Computed values

A lithium-for-silicon substitution in CsCl-type ruthenium monosilicide (on 1 of 16 sublattice sites) was studied in r2SCAN+rVV10, where its density of states within about 0.4 eV of the Fermi energy equals 0.185 states/eV per atom.
The (010) surface of Ag2 Ba1 Te2 in Pnma (9.2 Å thick layer) was studied in r2SCAN meta-GGA (remark: doubtful: it includes the strain energy of another functional's geometry), where its γ$_{surf}$ equals 0.4 J/m^2.
Within PBEsol+DMFT, an yttrium-for-hafnium substitution in Al5 Cr2 Hf1 in C2/m (on 1 of 4 sublattice sites) is found to have a largest long-lived d-shell local moment in the paramagnetic state of 3.193 μ_B and a maximum instantaneous local moment of a d shell of 3.514 μ_B.
Within r2SCAN meta-GGA, the (11$\bar{2}$0) surface of Cu2 La1 Si2 Y1 in P$\bar{3}$m1 (8.3 Å thick layer) (remark: doubtful: the cells may differ in a second way, such as a distortion that only some of them made, so their differences needn't come from the stated change) is found to have a density of states within about 0.2 eV of the Fermi energy of 0.340 states/eV per atom.
Within r2SCAN+rVV10, Cr4Ga in I4/m (remark: doubtful: the average over energy may be far from the value at the Fermi level itself, and can even change the other way) is found to have a density of states within about 0.4 eV of the Fermi energy of 0.626 states/eV per atom.
A cobalt-for-carbon substitution in disilver carbonate in P2$_{1}$/m (on 1 of 6 sublattice sites) was studied in SOGGA11 (remark: doubtful: it includes the strain energy of another functional's geometry), where its substitutional energy equals 3.1 eV.
Within HSE06 hybrid DFT, Y substituting for Ca in BaCaS2 in P63/mmc (1 in 8) is found to have a calculated highest occupied to lowest unoccupied eigenvalue gap of 0.000 eV.
Pb substituting for Ca (6-fold site) in Ca5Ir3O12 in P-62m (1 in 10) was studied in DFT (PBEsol), where its density of states within about 0.4 eV of the Fermi energy equals 0.489 states/eV per atom.
Co2 Mg4 Ni1 Rh1 Sb4 in I222 was studied in r2SCAN meta-GGA, where its mean Ni–neighbor distance (12 nearest neighbors) equals 2.800 Å.
AgSi2Bi2As in Cc was studied in r2SCAN meta-GGA, where its density of states within about 0.4 eV of the Fermi energy equals 0.229 states/eV per atom and its ΔE$_{mix}$ vs. Cc AgSi$_{2}$As$_{3}$ and Cc AgSi$_{2}$Bi$_{3}$ equals 47.88 meV/atom.
The (010) surface of Ag2 Ba1 S4 V1 in I222 (10.5 Å thick layer) was studied in DFT (PBEsol), where its mean nearest-neighbour distance equals 2.380 Å, its extent of the slab's atomic coordinates along the surface normal equals 10.19 Å and its shortest nearest-neighbor distance equals 2.171 Å.
Within r2SCAN+D3(BJ), the (100) surface of melilite-type Be$_{2}$Y$_{2}$SiO$_{7}$ (3.6 Å thick layer) is found to have a γ$_{surf}$ of 1.6 J/m^2.
Ti5Pt3 in Cmmm was studied in LAK, where its density of states within about 0.4 eV of the Fermi energy equals 1.080 states/eV per atom.
Within r2SCAN meta-GGA, La1 Te3 Zr1 in C2/m is found to have a density of states within about 0.2 eV of the Fermi energy of 0.632 states/eV per atom.
Within DFT-LDA, the (100) surface of TiAl3-type VPt$_{3}$ (3.8 Å thick layer) (remark: doubtful: it includes the strain energy of another functional's geometry) is found to have a γ$_{surf}$ of 2.7 J/m^2.
Within DFT (PBEsol), neutral antisite nitrogen on the carbon sublattice (site 2 of 2) in C4 Hf5 N1 in C2/m (supercell of 30 atoms) is found to have a density of states within about 0.4 eV of the Fermi energy of 0.181 states/eV per atom.
Within PBEsol+D3(BJ), the (001) surface of aluminum monophosphide in P4$_{2}$/mnm (7.8 Å thick layer) is found to have an EA of 3.9 eV.
GeSc2Te4 in I-4 was studied in DFT (PBEsol), where its polycrystalline shear modulus in the Voigt-Reuss-Hill approximation equals 4.42 GPa, its VRH Young's modulus equals 12.35 GPa, its elastic stiffness c11 equals 25.51 GPa, its elastic stiffness c12 equals 18.26 GPa, its elastic stiffness c13 equals 17.07 GPa and its elastic stiffness c33 equals 25.19 GPa.
Within GFN1-xTB (tight binding), a neutral S interstitial in ZrMoS4 in P-3m1 (48-atom cell) (remark: doubtful: the cells may differ in a second way, such as a distortion that only some of them made, so their differences needn't come from the stated change) is found to have a density of states within about 0.4 eV of the Fermi energy of 0.501 states/eV per atom.
Bi substituting for Si in SrCu2SiS4 in I-42m (1 in 4) was studied in PET-MAD-S 1.6 (machine-learned potential), where its substitutional energy equals 3.3 eV.
Within DFT (PBEsol), a platinum-for-iridium substitution (next to 10 Ir and 2 Rh) in Ir7 Rh1 in Fm$\bar{3}$m (on 1 of 28 sublattice sites) is found to have a density of states within about 0.4 eV of the Fermi energy of 0.998 states/eV per atom.
Within r2SCAN+rVV10, a platinum-for-titanium substitution (6-fold site) in titanium(II) oxide in P$\bar{6}$2m (on 1 of 18 sublattice sites) is found to have a density of states within about 0.4 eV of the Fermi energy of 0.235 states/eV per atom.
HfNi2Cu3 in P6/mmm was studied in r2SCAN meta-GGA, where its mass density equals 10.42 g cm⁻³, its mean nearest-neighbour distance equals 2.441 Å and its mean Hf–neighbor distance (6 nearest neighbors) equals 2.717 Å.
Within rVV10, a free-standing 2D crystal of aluminum oxide chloride in Pca2$_{1}$ (layer count 2) is found to have a cleaving energy of 0.2 J/m^2.
Al2 Cu1 Ni1 in R3m was studied in DFT (PBEsol), where its bulk elastic modulus equals 125 GPa.
Within DFT (PBEsol), a neutral hydrogen interstitial defect in Ge1 Hf1 Pt1 in P31m (supercell of 27 atoms) is found to have a density of states within about 0.4 eV of the Fermi energy of 0.347 states/eV per atom.
Within HSE06@PBE, the (0001) surface of ilmenite-type zinc tin trioxide (14.0 Å thick layer) is found to have a VBM depth below vacuum of 8.2 eV.
A gold-for-aluminum substitution in alpha-aluminium oxide (on 1 of 16 sublattice sites) was studied in r2SCAN meta-GGA, where its cell spin magnetic moment equals 1.999 μ_B and its maximum local spin moment equals 0.909 μ_B.
Within SevenNet-l3i5 (machine-learned potential), a phosphorus-for-oxygen substitution (site 6 of 7) in O7 Pb1 Zr3 in P2$_{1}$/m (on 1 of 28 sublattice sites) is found to have a substitutional energy of 6.4 eV.
The (010) surface of Al1 B2 Co1 Mn1 in Amm2 (10.1 Å thick layer) was studied in N12, where its WF equals 4.5 eV.
A neutral H interstitial in CaF2 in P-62m (27-atom cell, F-rich) was studied in WC (remark: doubtful: it includes the strain energy of another functional's geometry), where its formation energy equals 2.9 eV.
Ba3Mn3Zn3Se8S in Cm (far pair) was studied in DFT-LDA (remark: not the ground state; doubtful: it includes the strain energy of another functional's geometry), where its binding energy E$_{b}$ of the defect pair (negative for attraction) equals -0.182 eV.